{"formula": "B2PN", "sg": "P-4m2", "case": "S substituting for P, 25% S", "xc": "GGA-PBE", "lattice constant a [Å]": 2.906, "lattice constant c [Å]": 4.136, "mean distance from the doped site to its 4 nearest neighbours [Å]": 1.933, "change in volume per atom [%]": -0.493}
{"formula": "PdNiGe", "sg": "P4/nmm, #129", "xc": "GGA-PBE", "lattice constant a [Å]": 3.637, "lattice constant c [Å]": 6.297, "density [g/cm³]": 9.477, "mean distance to the nearest neighbour [Å]": 2.419, "shortest distance between two atoms [Å]": 2.386, "experiment": "a = 3.595, c = 6.272 Å (PbFCl type, X-ray diffraction), density 9.74 g/cm³ (PbFCl type, X-ray density, X-ray diffraction)"}
{"formula": "fcc Ca", "sg": "Fm-3m", "xc": "GGA-PBE", "lattice constant a [Å]": 5.528, "density [g/cm³]": 1.576, "mean distance to the nearest neighbour [Å]": 3.909, "mean distance from Ca to its 12 nearest neighbours [Å]": 3.909, "experiment": "a = 5.57 Å, density 1.53 g/cm³ (fcc, 293 K)"}
{"formula": "ZnCdTi₂O₆", "sg": "R3, #146", "xc": "r²SCAN", "lattice constant a [Å]": 5.169, "lattice constant c [Å]": 14.29}